aqueous [Ce(C7H3NO4)(H2O)6]⁺, capped square antiprismatic, doublet, ligand bound by 2 carboxyl O and 1 ring N; ligand, in any protonation state: dipicolinate; ωB97M-V/SMD//B3LYP-D4 with no outer waters; smallest Wiberg index between cerium and a coordinated carboxyl oxygen 0.40; greatest Wiberg BO of any Ce–O(carboxy) bond 0.42; Ce–N(ring) Wiberg bond index 0.33; smallest Ce–O(water) Wiberg bond index (WBI) 0.26; largest Ce–water Wiberg bond order 0.28
aqueous [Ce(C<sub>2</sub>O<sub>4</sub>)<sub>2</sub>(H<sub>2</sub>O)<sub>5</sub>] complex, capped square antiprismatic, singlet, ligand bound by 4 carboxyl O; ligand, in any protonation state: oxalate; ωB97M-V/SMD//B3LYP-D4 with no outer waters; smallest Wiberg index between cerium and a coordinated carboxyl oxygen 0.60; greatest Wiberg BO of any Ce–O(carboxy) bond 0.65; smallest Ce–O(water) Wiberg bond index (WBI) 0.32; largest Ce–water Wiberg bond order 0.35